DFT results

Boltzmann equation in the hybrid HSE06 predicts that Cu2CdSnSe3S in Cm, monoclinic has a proportion of κ_lat carried by interband phonon tunnelling at 300 K in HSE06 of 2.06 %, a HSE06 Boltzmann-transport lattice thermal conductivity anisotropy (highest/lowest direction) at 300 K of 1.18, a LTC in the most thermally resistive direction at 300 K from the phonon Boltzmann equation at the HSE06 level of 4.59 W m⁻¹ K⁻¹, a mean fractional phonon linewidth ⟨Γ/ω⟩ at T = 300 K from HSE06 of 4.1 % and a HSE06-BTE ⟨κl⟩ at 300 K of 4.98 W m⁻¹ K⁻¹.
Boltzmann equation in the hybrid HSE06 gives MgInF5 in C2/c, monoclinic a proportion of κ_lat carried by interband phonon tunnelling at 300 K in HSE06 of 21.52 %, a HSE06 Boltzmann-transport lattice thermal conductivity anisotropy (highest/lowest direction) at 300 K of 2.04, a LTC in the most thermally resistive direction at 300 K from the phonon Boltzmann equation at the HSE06 level of 2.04 W m⁻¹ K⁻¹, a mean fractional phonon linewidth ⟨Γ/ω⟩ at T = 300 K from HSE06 of 5.1 % and a HSE06-BTE ⟨κl⟩ at 300 K of 2.88 W m⁻¹ K⁻¹.
Boltzmann equation in the hybrid HSE06 gives AgMg2InS4 in Cm, monoclinic a proportion of κ_lat carried by interband phonon tunnelling at 300 K in HSE06 of 5.56 %, a HSE06 Boltzmann-transport lattice thermal conductivity anisotropy (highest/lowest direction) at 300 K of 2.05, a LTC in the most thermally resistive direction at 300 K from the phonon Boltzmann equation at the HSE06 level of 1.60 W m⁻¹ K⁻¹, a mean fractional phonon linewidth ⟨Γ/ω⟩ at T = 300 K from HSE06 of 2.7 % and a HSE06-BTE ⟨κl⟩ at 300 K of 2.38 W m⁻¹ K⁻¹.
Boltzmann equation in the hybrid HSE06 gives GaAlO3 in Pna21, orthorhombic a proportion of κ_lat carried by interband phonon tunnelling at 300 K in HSE06 of 18.74 %, a HSE06 Boltzmann-transport lattice thermal conductivity anisotropy (highest/lowest direction) at 300 K of 1.22, a LTC in the most thermally resistive direction at 300 K from the phonon Boltzmann equation at the HSE06 level of 3.72 W m⁻¹ K⁻¹, a mean fractional phonon linewidth ⟨Γ/ω⟩ at T = 300 K from HSE06 of 1.9 % and a HSE06-BTE ⟨κl⟩ at 300 K of 4.10 W m⁻¹ K⁻¹.
Boltzmann equation in the hybrid HSE06 predicts that Nd3BiO6 in R-3, rhombohedral has a proportion of κ_lat carried by interband phonon tunnelling at 300 K in HSE06 of 30.44 %, a HSE06 Boltzmann-transport lattice thermal conductivity anisotropy (highest/lowest direction) at 300 K of 1.13, a LTC in the most thermally resistive direction at 300 K from the phonon Boltzmann equation at the HSE06 level of 2.07 W m⁻¹ K⁻¹, a mean fractional phonon linewidth ⟨Γ/ω⟩ at T = 300 K from HSE06 of 5.3 % and a HSE06-BTE ⟨κl⟩ at 300 K of 2.26 W m⁻¹ K⁻¹.
Boltzmann equation in the hybrid HSE06 gives SnW2O8 in P2/c, monoclinic a proportion of κ_lat carried by interband phonon tunnelling at 300 K in HSE06 of 3.59 %, a HSE06 Boltzmann-transport lattice thermal conductivity anisotropy (highest/lowest direction) at 300 K of 1.39, a LTC in the most thermally resistive direction at 300 K from the phonon Boltzmann equation at the HSE06 level of 7.66 W m⁻¹ K⁻¹, a mean fractional phonon linewidth ⟨Γ/ω⟩ at T = 300 K from HSE06 of 1.4 % and a HSE06-BTE ⟨κl⟩ at 300 K of 8.90 W m⁻¹ K⁻¹.
Boltzmann equation in the hybrid HSE06 predicts that AuAsO4 in C2/c, monoclinic has a proportion of κ_lat carried by interband phonon tunnelling at 300 K in HSE06 of 2.27 %, a HSE06 Boltzmann-transport lattice thermal conductivity anisotropy (highest/lowest direction) at 300 K of 2.66, a LTC in the most thermally resistive direction at 300 K from the phonon Boltzmann equation at the HSE06 level of 5.18 W m⁻¹ K⁻¹, a mean fractional phonon linewidth ⟨Γ/ω⟩ at T = 300 K from HSE06 of 1.4 % and a HSE06-BTE ⟨κl⟩ at 300 K of 9.90 W m⁻¹ K⁻¹.
Boltzmann equation in the hybrid HSE06 gives PbW2O8 in P2/c, monoclinic a proportion of κ_lat carried by interband phonon tunnelling at 300 K in HSE06 of 5.59 %, a HSE06 Boltzmann-transport lattice thermal conductivity anisotropy (highest/lowest direction) at 300 K of 1.37, a LTC in the most thermally resistive direction at 300 K from the phonon Boltzmann equation at the HSE06 level of 4.86 W m⁻¹ K⁻¹, a mean fractional phonon linewidth ⟨Γ/ω⟩ at T = 300 K from HSE06 of 1.9 % and a HSE06-BTE ⟨κl⟩ at 300 K of 5.49 W m⁻¹ K⁻¹.
Boltzmann equation in the hybrid HSE06 gives SrZnAsF in P4/nmm a proportion of κ_lat carried by interband phonon tunnelling at 300 K in HSE06 of 3.65 %, a HSE06 Boltzmann-transport lattice thermal conductivity anisotropy (highest/lowest direction) at 300 K of 1.68, a LTC in the most thermally resistive direction at 300 K from the phonon Boltzmann equation at the HSE06 level of 2.67 W m⁻¹ K⁻¹, a mean fractional phonon linewidth ⟨Γ/ω⟩ at T = 300 K from HSE06 of 2.4 % and a HSE06-BTE ⟨κl⟩ at 300 K of 3.87 W m⁻¹ K⁻¹.
Boltzmann equation in the hybrid HSE06 gives CuMnO2 in C2/m a proportion of κ_lat carried by interband phonon tunnelling at 300 K in HSE06 of 0.53 % and a mean fractional phonon linewidth ⟨Γ/ω⟩ at T = 300 K from HSE06 of 1.7 %.
Boltzmann equation in the hybrid HSE06 gives wolframite NiWO4 a proportion of κ_lat carried by interband phonon tunnelling at 300 K in HSE06 of 3.89 % and a mean fractional phonon linewidth ⟨Γ/ω⟩ at T = 300 K from HSE06 of 1.8 %.
Boltzmann equation in the hybrid HSE06 predicts that stannite Cu2HgGeS4 has a proportion of κ_lat carried by interband phonon tunnelling at 300 K in HSE06 of 5.44 %, a HSE06 Boltzmann-transport lattice thermal conductivity anisotropy (highest/lowest direction) at 300 K of 1.71, a LTC in the most thermally resistive direction at 300 K from the phonon Boltzmann equation at the HSE06 level of 1.51 W m⁻¹ K⁻¹, a mean fractional phonon linewidth ⟨Γ/ω⟩ at T = 300 K from HSE06 of 3.6 % and a HSE06-BTE ⟨κl⟩ at 300 K of 2.22 W m⁻¹ K⁻¹.
Boltzmann equation in the hybrid HSE06 gives Ca2AsI in R-3m a proportion of κ_lat carried by interband phonon tunnelling at 300 K in HSE06 of 4.30 %, a HSE06 Boltzmann-transport lattice thermal conductivity anisotropy (highest/lowest direction) at 300 K of 2.07, a LTC in the most thermally resistive direction at 300 K from the phonon Boltzmann equation at the HSE06 level of 1.02 W m⁻¹ K⁻¹, a mean fractional phonon linewidth ⟨Γ/ω⟩ at T = 300 K from HSE06 of 2.5 % and a HSE06-BTE ⟨κl⟩ at 300 K of 1.75 W m⁻¹ K⁻¹.
Boltzmann equation in the hybrid HSE06 predicts that TmAgW2O8 in C2/m, monoclinic has a proportion of κ_lat carried by interband phonon tunnelling at 300 K in HSE06 of 23.16 %, a HSE06 Boltzmann-transport lattice thermal conductivity anisotropy (highest/lowest direction) at 300 K of 1.18, a LTC in the most thermally resistive direction at 300 K from the phonon Boltzmann equation at the HSE06 level of 1.35 W m⁻¹ K⁻¹, a mean fractional phonon linewidth ⟨Γ/ω⟩ at T = 300 K from HSE06 of 3.9 % and a HSE06-BTE ⟨κl⟩ at 300 K of 1.50 W m⁻¹ K⁻¹.
Boltzmann equation in the hybrid HSE06 gives SrGe2O5 in Pbam, orthorhombic a proportion of κ_lat carried by interband phonon tunnelling at 300 K in HSE06 of 5.78 %, a HSE06 Boltzmann-transport lattice thermal conductivity anisotropy (highest/lowest direction) at 300 K of 1.54, a LTC in the most thermally resistive direction at 300 K from the phonon Boltzmann equation at the HSE06 level of 7.56 W m⁻¹ K⁻¹, a mean fractional phonon linewidth ⟨Γ/ω⟩ at T = 300 K from HSE06 of 1.5 % and a HSE06-BTE ⟨κl⟩ at 300 K of 9.25 W m⁻¹ K⁻¹.
Boltzmann equation in the hybrid HSE06 gives SnVO4 in Cmmm, orthorhombic a proportion of κ_lat carried by interband phonon tunnelling at 300 K in HSE06 of 2.35 % and a mean fractional phonon linewidth ⟨Γ/ω⟩ at T = 300 K from HSE06 of 2.2 %.